Computed values

monoclinic ZrO2, substitutional Fe on the Zr site, net magnetization 6 μB (q = +2), 5 μB (q = +1)
functional: r2SCAN
remark: the spin is unsure; one charge would lose its carrier to a band
mass-weighted displacement ΔQ between charge states +2 and +1: 2.06 amu^½ Å
max. atomic displacement, +2/+1: 0.14 Å